Simulation summary

B3LYP-D4/C-PCM with no outer waters gives [VO(C6H4O2)(OH)2(H2O)]- (solvent: water) (distorted octahedral, singlet, ligand bound by 2 phenolic O; ligand, in any protonation state: catecholate) a shortest bond length from V to the ligand's phenolic O of 1.944 Å, a longest bond length from V to the ligand's phenolic O of 1.952 Å, a V–O(oxo) bond distance of 1.595 Å, a shortest bond distance r(V–OH) of 1.834 Å, a longest V–O(hydroxide) bond length of 1.839 Å and a V–Ow bond distance of 2.788 Å.